Simulation summary

crystal & space group & system & functional & remark & result \\
\hline
MgP4Si2Zn & I-4 & - & DFT (LDA) & doubtful: it includes the strain energy of another functional's geometry & energy of formation -0.36 eV per atom \\
Pd5Pt3 & R-3m & neutral vacant platinum site (Va_Pt), Pt-rich case, periodic cell with 32 atoms & r2SCAN+SOC & doubtful: it includes the strain energy of another functional's geometry & defect formation energy 1.45 eV \\
diindium selenide (In2Se) & P-3m1 & (0001) surface plane, 11.1 Å thick & DFT-PBEsol & - & work function 3.79 eV \\
LaAuAs & P63/mmc & Sn substituting for As, 1 in 8 & DFT (r2SCAN) & - & lattice constant a 4.444 Å; lattice constant c 8.542 Å; mean distance from the doped site to its 3 nearest neighbours 2.621 Å; change in volume per atom 1.769 % \\
Cd3MnS2Se2 & C2/m & - & DFT (r2SCAN) & - & volume 21.0 Å³ per atom \\
CdB2GeO6 & R-3 & - & vdW-DF-cx & - & calculated widest gap near the Fermi level 3.582 eV; calculated gap between filled and empty levels 3.582 eV \\
As2NiY2 & P6_3/mmc & (11-20) surface plane, 4.0 Å thick & hybrid DFT (HSE06) & - & electron affinity 3.25 eV \\
F8LaSr2 & Immm & - & DFT-PBEsol & - & energy of formation -3.60 eV per atom \\
Co2NiRu3 & P3m1 & (11-20) surface plane, 6.6 Å thick & DFT (r2SCAN) & doubtful & surface energy 2.79 J/m² \\
CaYPt4In2 & P-6m2 & neutral In-on-Y antisite, 32-atom cell & DFT-PBEsol & - & density of states within about 0.4 eV of the Fermi level 0.436 states/eV per atom \\
CuGa2Hf6 & P-62m & silicon-for-gallium substitution (Si_Ga), 1 out of 6 & DFT (r2SCAN) & doubtful & substitution energy -0.59 eV \\
Au2Pd9Zn & P4/mmm & neutral interstitial nitrogen atom (N_i), 24-atom supercell & DFT (r2SCAN) & doubtful & density of states within about 0.4 eV of the Fermi level 0.793 states/eV per atom \\
BaGeIr & P4/nmm & (100) surface plane, 8.4 Å thick & r2SCAN+SOC & doubtful & density of states within about 0.2 eV of the Fermi level 0.447 states/eV per atom \\
antiperovskite AlCY3 & - & mercury-for-aluminum substitution (Hg_Al), 1 out of 8 & DFT-PBEsol & doubtful & net spin moment of the cell 0.440 μB; largest spin moment on one atom 0.060 μB \\
MgAg3ZnGa & P21/m & (100) surface, 14.8 Å film & DFT-PBEsol & - & work function 4.13 eV \\
Ge2Ru3V & P4/mmm & (101) surface plane, 5.7 Å thick & DFT-PBEsol & - & density of states within about 0.2 eV of the Fermi level 0.905 states/eV per atom; largest spin moment on one atom 0.000 μB \\
Al2As5BIn2 & R3m & germanium-for-indium substitution (Ge_In) (site 2 of 2), 1 out of 8 & DFT-PBEsol & doubtful & substitution energy 0.58 eV \\
AlGa2In2N5 & C2 & (100) surface plane, 14.8 Å thick & PET-OMat-S (machine-learned potential) & - & surface energy 2.50 J/m² \\
Ca2SnTe3 & P-3m1 & (11-20) surface plane, 4.5 Å thick & hybrid DFT (HSE06) & - & calculated band gap 2.74 eV \\
AgMnZn & P4/nmm & neutral interstitial carbon atom (C_i), 24-atom supercell & hybrid DFT (HSE06) & - & density of states within about 0.4 eV of the Fermi level 0.302 states/eV per atom; spin polarisation near the Fermi level -19.02 %; net spin moment of the cell 28.2 μB; largest spin moment on one atom 3.868 μB \\
BIn5N3P3 & P3m1 & magnesium-for-indium substitution (Mg_In) (site 4 of 5), 20% Mg substitution & DFT (r2SCAN) & - & lattice constant a 3.619 Å; lattice constant c 18.66 Å; mean distance from the doped site to its 4 nearest neighbours 2.137 Å; change in volume per atom -2.762 % \\
AlAs3Ga5P3 & P3m1 & neutral vacant arsenic site (Va_As) (site 1 of 3), 36-atom supercell & DFT (r2SCAN) & doubtful & net spin moment of the cell 1 μB \\
Sr3Ga4 & Immm & (010) surface, 11.8 Å film & DFT-PBEsol & - & work function 3.18 eV \\
Fe7Ni3 & C2/m & (100) surface plane, 6.3 Å thick & DFT (r2SCAN) & - & work function 4.20 eV \\